Task: estimate the DFT-r2SCAN result for Pd$_6$B (C2/c).
Answer: compression modulus 173 GPa